## NbVO$_5$ in Pnma
r2SCAN results
hole mass along the b-axis: 1.4 m₀
hole effective mass along [001]: 2.9 m₀
effective mass of holes in the a direction: 18 m₀

## MnTe$_2$O$_5$ in Pbcn
r2SCAN+U results
effective mass of holes in the a direction: 1.8 m₀
hole effective mass along [001]: 2.1 m₀